[DFT (PBE)] TiWRu2 [P4/mmm]: electronic DOS in a window of about ±0.2 eV centered on the Fermi energy = 0.718 states/eV per atom, mean carrier speed at the Fermi energy = 4.496 10⁵ m/s
[DFT (PBEsol)] AuTe2I [Pmma], -1.5% biaxial strain in the (010) plane (remark: doubtful): electronic DOS in a window of about ±0.2 eV centered on the Fermi energy = 0.121 states/eV per atom
[DFT (PBE)] TaHf2S5Se [P3m1, #156], +1% uniaxial strain along [1-100]: electronic DOS in a window of about ±0.2 eV centered on the Fermi energy = 0.275 states/eV per atom
[DFT (PBEsol)] Pt3Pd2RuSi3 [Amm2, #38]: electronic DOS in a window of about ±0.2 eV centered on the Fermi energy = 0.450 states/eV per atom
[DFT (PBEsol)] Si3CSn2 [P3m1, #156]: electronic DOS in a window of about ±0.2 eV centered on the Fermi energy = 0.324 states/eV per atom
[rVV10] TaHfC2 [R3m, #160]: electronic DOS in a window of about ±0.2 eV centered on the Fermi energy = 0.351 states/eV per atom, mean carrier speed at the Fermi energy = 5.065 10⁵ m/s
[AM05] monoclinic BiBaO3 [C2/m, #12]: electronic DOS in a window of about ±0.2 eV centered on the Fermi energy = 0.071 states/eV per atom
[BLYP] AuNiCs2F6 [Fm-3m, #225] (remark: doubtful): electronic DOS in a window of about ±0.2 eV centered on the Fermi energy = 0.155 states/eV per atom, degree of spin polarisation around E_F = 99.48 %